[HSE06 (partly with r²SCAN force constants) + T-matrix and Boltzmann transport] 4H-SiC (P63mc), arsenic interstitial (As_i), 4H polytype, +5 charge state, defect concentration 1×10²⁰ cm⁻³, free-carrier scattering neglected, directionally averaged (remark: the same calculation in r2SCAN missed its lab check on dopants that give free carriers; the defect's scattering is probably a little low; from a small supercell, whose images affect the defect strongly): LTC at room temperature with the defect modelled as massless and altering only the interatomic force constants = 256 W m⁻¹ K⁻¹